First-principles data

pristine (-111) facet of m-HfO2, F atom (bonded to Si, and to Hf of the surface; F-Si 1.80 Å, F-surface Hf 2.19 Å) of intact adsorbed SiF4, adsorbed at a surface density of 0.76 × 10¹⁴ per cm² by r2SCAN ΔSCF on r2SCAN+rVV10 geometries (remark: its lab check passed, but had no case like this; at best metastable, as a reacted form is lower) → core-level F 1s binding energy (from the vacuum level of the adsorbate-free surface, calibrated to one measured line) 690.82 eV
non-crystalline Ga-Zn oxide of metal composition Ga:Zn = 1:2, O atom (bonded to 1 Ga and 3 Zn; 2.74 Å from the defect) at interstitial H (charge -1; as H on metal; nearest metals Zn at 1.6 Å, Zn at 2.0 Å, Zn at 2.4 Å, Ga at 2.5 Å and Ga at 2.9 Å) by HSE06 on r2SCAN geometries (remark: such values missed their lab check; a learned potential made the glass; usually not the lowest form at this charge; includes a lasting rearrangement of the glass) → quadrupole coupling C_Q of ¹⁷O -2.59 MHz
wurtzite AlN [P63mc], Be on Al's site next to interstitial H, in its lowest form at each charge by hybrid DFT (HSE06) (remark: not checked against measurements) → relaxation volume (charge 0) 0.0 Å³, slope of the formation energy with tensile biaxial strain in the (001) plane (charge 0) 102 meV/%, slope of the formation energy with tensile strain under uniaxial stress along [100] (charge 0) 36 meV/%
SiF3–OSi(OH)F2 + H2O (aqueous Si–O cleavage assisted by H3PO4, SiO2 cluster model), extra explicit waters: 3, etchant: 1 M, mechanism: associative by B3LYP-D4/C-PCM (remark: this method missed its lab check; a lower path may exist) → Gibbs energy rise at 25 °C (between the two points that set ωB97M-V's barrier) 52.4 kJ/mol
Ge-Ge bond cleavage by HF in the germanium cluster model Ge(GeH3)(OH)2-GeH3 in water, no explicit water beyond the model, etchant concentration 1 mol·L⁻¹, direct mechanism, no adduct formed by B3LYP-D4/C-PCM (remark: this method missed its lab check; ωB97M-V's barriers for Ge and SiGe are far above those from measured etch rates) → Gibbs energy rise at 25 °C (between the two points that set ωB97M-V's barrier) 185.0 kJ/mol
cleavage of SiHCl3* into SiHCl2* and Cl* on CoSi(100) with Co/Si termination and 1.9 preadsorbed EtCp per nm², slab cell with a surface area of 1.56 nm² by optB88-vdW//rev-vdW-DF2 (remark: the same calculation in rev-vdW-DF2 missed its lab check on clean surfaces' barriers; DFT didn't follow the whole path; it binds differently on the clean surface; the clean surface's cell may differ in width) → energy of the transition state less that on the clean surface, both relative to the gas 0.49 eV
HfO2/SiO2/(001) Si heterostructure, interstitial O (charge 0; 1.4 Å into the amorphous SiO2 from the Si/SiO2 interface at the channel's upper face; nearest its centre are O at 0.0 Å, Si at 1.6 Å and Si at 1.6 Å) in a stack by PBEsol on HSE06 geometries (remark: atoms' shifts narrowly missed their lab check; one small model of the interface; atoms move off their sites) → initial-state Si 2p binding-energy shift caused by the defect (one atom 3.4 Å from the defect's centre) -0.02 eV, initial-state Si 2p binding-energy shift caused by the defect (one atom 3.6 Å from the defect's centre) 0.01 eV, initial-state Si 2p binding-energy shift caused by the defect (one atom 3.9 Å from the defect's centre) -0.04 eV, initial-state O 1s binding-energy shift caused by the defect (one atom 4.1 Å from the defect's centre) 0.00 eV, initial-state Si 2p binding-energy shift caused by the defect (one atom 4.2 Å from the defect's centre, the 3rd highest in value of 3 sorts there) -0.09 eV, initial-state Si 2p binding-energy shift caused by the defect (one atom 4.2 Å from the defect's centre, the 2nd highest in value of 3 sorts there) 0.04 eV
interstitial H in amorphous In-Sn-Zn oxide (In:Sn:Zn = 3:1:2), mean over samples by DD-PBE0 (remark: a learned potential made the glass; not checked against measurements) → transition level below conduction band (+1/-1, between each charge's most stable site, counting only the hydride at -1) -0.91 eV
diamond cubic Si [Fd-3m], interstitial Al, charge +2, 1 unpaired electron, no free-carrier scattering, 1e20 defects/cm³ by r2SCAN + T-matrix and Boltzmann transport (remark: this method missed its lab check on dopants that give free carriers; leaves out scattering by the defect's spin or reorientation) → reduction of the lattice thermal conductivity at 300 K 34 %, added thermal resistivity at 300 K 3.1 m K/kW
TiSi2 [P6222], C40 structure, in tension along [0001], other stresses relaxed by DFT (r2SCAN) → Young's modulus (at small strain) 406 GPa
otherwise H-terminated Si0.25Ge0.75(001)-(2×1), coherently strained to Si (−3.0% strain), reaction Cl* + H* → HCl(g) (recombinative desorption) at neighbouring atoms of two dimers in one row (Si-Cl and Si-H), in-plane supercell area 2.36 nm² by r2SCAN+rVV10 (remark: one random arrangement of the alloy) → zero-point correction to the reaction energy (to the separated products) -0.07 eV
Ir(111) surface step HCOOH(a) → HCOO(a) + H(a) (1.9 MeCp/nm² preadsorbed), slab cell with a surface area of 1.61 nm² by optB88-vdW//rev-vdW-DF2 (remark: the same calculation in rev-vdW-DF2 missed its lab check on clean surfaces' barriers; the clean surface's cell may differ in width) → energy of the transition state less that on the clean surface, both relative to the gas -0.13 eV
gas-phase insertion pathway from WO2Cl2 + GeH2 to WO2(GeH2Cl)Cl by ωB97X-D3(BJ) → W-Cl distance (broken bond, in the product) 3.57 Å, W-Cl Mayer bond order (broken bond, in the product) 0.06, W-Ge distance (new bond in the product) 2.58 Å, W-Ge Mayer bond order (new bond in the product) 0.87, Ge-Cl distance (new bond in the product) 2.17 Å, Ge-Cl Mayer bond order (new bond in the product) 0.99
β-Ga2O3, S at the O position neighboring Fe at the Ga position, charge +2, spin 5/2, on the O site with 3 Ga at a mean 1.91 Å and the Ga site with 6 O at a mean 2.00 Å, about C1 symmetry, nucleus: O with 3 Ga at 1.89 to 2.07 Å and 1 Fe at 2.10 Å, 2.1 Å from the atom with the most spin by PBEsol on HSE06 geometries → isotropic ¹⁷O hyperfine coupling a -9.31 MHz, axial ¹⁷O hyperfine coupling b (A∥ = a + 2b) -2.18 MHz, quadrupole coupling eQVzz/h of ¹⁷O -2.25 MHz, net spin on the atom (in its Voronoi cell) 0.090 electrons
near-interface Ge vacancy in SiO2/Si0.75Ge0.25(110) (Si0.75Ge0.25 pseudomorphic to Si), 4.8 Å from interface 1 on the Si0.75Ge0.25 side, at a site with 1 Ge and 3 Si nearest neighbours by hybrid DFT (HSE06) (remark: one site in one model; a nearby site is lower; a lower state of another sort isn't counted; the carrier is trapped on other atoms nearby; this method missed its lab check; includes rebonding) → vertical level above valence band of Si0.75Ge0.25 (charge 0 to -1) 0.71 eV, relaxation energy after the vertical transition (charge 0 to -1) 0.21 eV, vertical level above valence band of Si0.75Ge0.25 (charge -1 to 0) 0.08 eV, relaxation energy after the vertical transition (charge -1 to 0) 0.42 eV, mass-weighted displacement ΔQ between the charge states (0/-1) 10.8 amu^½ Å
Ta2N [P-31m], In migration by the interstitial mechanism by PBEsol on r2SCAN geometries (remark: not checked against measurements) → migration barrier (within the (001) plane) 1.41 eV, upper bound on the migration barrier (in all three dimensions) 3.26 eV, solution energy at the highest saddle (against bulk In) 10.52 eV
the reactant complex of the gas-phase oxidative addition RhCl(PF3) + HF → RhHClF(PF3), triplet by ωB97M-V//ωB97X-D3(BJ) (remark: not checked against measurements) → enthalpy at 298 K relative to the separated reactants -47.2 kJ/mol
outward diffusion of P at the Si-terminated hexagonal MoSi2(10-11) surface, 1.4 P atoms/nm², from the most stable subsurface site within 2.15 Å of the surface to the most stable surface site by BEEF-vdW + harmonic transition-state theory on rescaled rev-vdW-DF2 geometries and vibrations (remark: not checked against measurements; a host atom moved far off its site; metastable, as a structure with a displaced host atom lies over 1 eV lower; the saddle leads to a state with a displaced host atom) → log10 of the rate constant in s⁻¹ (200 °C) 5.4, log10 of the rate constant in s⁻¹ (300 °C) 6.7, log10 of the rate constant in s⁻¹ (400 °C) 7.7
HfB2 [P6/mmm], Na migration by the vacancy mechanism, on Hf's site, paired with a vacancy of Hf by DFT (r2SCAN) (remark: this method missed its lab check; may not be converged with the cell's size) → activation energy of diffusion at a fixed vacancy concentration 6.04 eV
amorphous In-Ga-Zn oxide (In:Ga:Zn = 10:1:1), O atom (bonded to 3 In and 1 Ga at 1.84 to 2.36 Å), defect-free, quenched sample 7 by LAK on r2SCAN geometries (remark: such values missed their lab check; a learned potential made the glass) → quadrupole coupling C_Q of ¹⁷O -2.11 MHz
silicon (space group Fd-3m) substitutionally doped with magnesium to 7.7×10²⁰ atoms/cm³ (1.56 atomic percent), periodic neutral impurities, r2SCAN lattice of the undoped host, spin-orbit coupling neglected by DFT (r2SCAN) (remark: not checked against measurements; its carriers are neither clearly free nor bound; the valence band edge is ill-defined) → calculated mean energy of the minority-spin impurity band in the gap (above the valence band edge) 0.32 eV, calculated bottom of the minority-spin impurity band in the gap (above the valence band edge) 0.18 eV, calculated top of the minority-spin impurity band in the gap (above the valence band edge) 0.50 eV, filling of the minority-spin impurity band in the gap 7 %, share on Mg of the minority-spin impurity band in the gap 6 %, share on Mg's neighbors of the minority-spin impurity band in the gap 35 %
reaction Cu(P(CH3)3)(acac)* → Cu(P(CH3)3)* + acac* on Al-terminated θ-CuAl2(001) precovered with 15.9 Al per nm², 1.83 nm² cell, acac: acetylacetonate by r2SCAN+rVV10//rev-vdW-DF2 (remark: the same calculation in rev-vdW-DF2 missed its lab check on clean surfaces' barriers; an adsorbed state may be short-lived; the saddle has no imaginary mode on a rigid slab) → activation barrier from the adsorbed reactant 0.20 eV
amorphous In-Ga-Zn oxide (In:Ga:Zn = 4:1:1), nearest metal to an H on metal at an O vacancy holding one H (charge +1) by HSE06 on r2SCAN geometries (remark: such values missed their lab check, which had only other elements; a learned potential made the glass; some sites include a lasting rearrangement of the glass) → size of the quadrupole coupling C_Q of ¹¹⁵In (mean over 14 sites where that is In) 235 MHz, size of the quadrupole coupling C_Q of ¹¹⁵In (lowest of 14 sites where that is In) 70 MHz, size of the quadrupole coupling C_Q of ¹¹⁵In (highest of 14 sites where that is In) 404 MHz, scatter (1σ) of the size of the quadrupole coupling C_Q of ¹¹⁵In (over 14 sites where that is In) 100 MHz, size of the quadrupole coupling C_Q of ¹¹⁵In (mean over the 6 sites where it's bonded to 4 O and 1 H) 302 MHz, size of the quadrupole coupling C_Q of ¹¹⁵In (mean over the 8 sites where it's bonded to 5 O and 1 H) 184 MHz
tantalum replacing nickel at a Σ9 (221)/[1-10] symmetrical tilt grain boundary in NiAl with the CsCl structure, number of solute atoms per unit GB area = 4.06 nm⁻² by DFT (r2SCAN) (remark: a lower structure may exist) → shortest Ta-Ni distance 2.53 Å, shortest Ta-Al distance 2.65 Å, Bader charge of the Ta solute -0.41 e, expansion normal to the boundary, relative to the clean one 0.31 Å
interstitial Ir in amorphous HfAl2O5, ensemble mean over amorphous models, lowest-energy site in each by r2SCAN+rVV10 on r2SCAN geometries (remark: not checked against measurements; a learned potential made the glass) → transition level above valence band (+3/+2) 0.86 eV, transition level above valence band (+2/+1) 1.66 eV, transition level above valence band (+1/-1) 3.06 eV
amorphous In-Ga-Zn-O (In:Ga:Zn = 3:1:1), Zn atom (bonded to 4 O; 3.32 Å from the defect) at an O vacancy (charge +2; the missing O was bonded to 2 In and 1 Ga; nearest metals Ga at 2.1 Å, In at 2.2 Å, In at 2.3 Å, In at 3.2 Å and Zn at 3.3 Å) by LAK on r2SCAN geometries (remark: such values missed their lab check; a learned potential made the glass; includes a lasting rearrangement of the glass) → quadrupole coupling C_Q of ⁶⁷Zn 28.0 MHz
third intermediate in the aqueous cleavage of the Ge-O bond of Ge(OH)3-OH by water, 3 further explicit waters, in pure water, associative path; at this point: adduct by ωB97M-V/SMD//B3LYP-D4 → Ge-O Wiberg bond order (bond to the leaving group) 0.29, intrinsic atomic orbital charge on the central Ge 1.74 e, intrinsic atomic orbital charge on the leaving O -0.72 e
reaction NiCp(NO)(g) + 5 H2O(g) → Ni(s) + 5 CO(g) + 15/2 H2(g) + NO(g) by r2SCAN+rVV10//rev-vdW-DF2 (remark: this method missed its lab check, putting depositions too far uphill) → electronic reaction energy 9.42 eV, reaction free energy with each gas at 1 bar (200 °C) 3.00 eV, reaction free energy with each gas at 1 bar (300 °C) 2.01 eV, reaction free energy with each gas at 1 bar (400 °C) 1.00 eV
amorphous In-Ga-Zn-O (In:Ga:Zn = 2:1:3), O atom (bonded to 2 In and 2 Ga; 3.49 Å from the defect) at an O vacancy holding one H (charge -1; as H on metal; the missing O was bonded to 2 In, 1 Ga and 1 Zn; nearest metals In at 1.8 Å, In at 2.2 Å, Ga at 2.4 Å, Zn at 2.8 Å and Zn at 3.4 Å) by DFT (r2SCAN) (remark: such values missed their lab check; a learned potential made the glass; it may ionize in a larger cell; metals trap two of the electrons, and in HSE06 such forms are almost never as stable as charge +1; includes a lasting rearrangement of the glass) → quadrupole coupling C_Q of ¹⁷O -1.48 MHz, field-gradient asymmetry η 0.86
Al3Zr [I4/mmm], free-standing 0.62 nm diameter [100] nanowire, D023 structure, 7 atoms per repeat, as Al5Zr2 by RPBE on rescaled r2SCAN geometries (remark: this method missed its lab check on elements' work functions) → work function 3.85 eV
GaAs, S at the As position neighboring N at the As position, charge +1, Cs symmetry, local vibrational mode: the highest of 3 by DFT (r2SCAN) (remark: the cell may be too small) → harmonic wavenumber 474 cm-1, harmonic wavenumber (64-site cell, one k-point) 469 cm-1, harmonic wavenumber (¹⁵N in place of ¹⁴N at the defect's N) 459 cm-1
amorphous HfO2 capacitor with TiN(001) electrodes, O atom (bonded to 3 Hf at 2.04 to 2.13 Å; 2.0 Å from the defect's centre; 3.5 Å into the amorphous HfO2 from the electrode's outer plane) at interstitial H (1.6 Å into the amorphous HfO2 from the electrode's outer plane) in a stack by PBEsol ΔSCF on r2SCAN geometries (remark: atoms' shifts narrowly missed their lab check; one small model of the interface; the stack has a lower, rebuilt form; includes a wider rearrangement of the stack; atoms move off their sites; the oxide's binding energies are probably too high) → core-level O 1s binding energy (from the Fermi level, calibrated to one measured line) 531.06 eV